Computed values

orthorhombic IrSi in #62, I_i defect, a further low-energy defect structure, host Si dislodged to an off-lattice position by I taking its site, 6 Ir and 2 Si around the I atom, which lies 0.12 Å from the closest ideal Si site
functional: DFT-r2SCAN
smallest ħω of the three localized I modes in a rigid host lattice: 19 meV
second-lowest of the three local vibrational mode energies of I (host atoms fixed): 23 meV
highest of the three localised-mode energies of iodine (frozen host): 24 meV

TiSi2 in Cmcm, I trapped at a vacancy of Ti, I next to 10 Si and 3 Ti, one Si atom moved from its own site to a site of Ti
functional: DFT-r2SCAN
smallest ħω of the three localized I modes in a rigid host lattice: 17 meV
second-lowest of the three local vibrational mode energies of I (host atoms fixed): 20 meV
highest of the three localised-mode energies of iodine (frozen host): 21 meV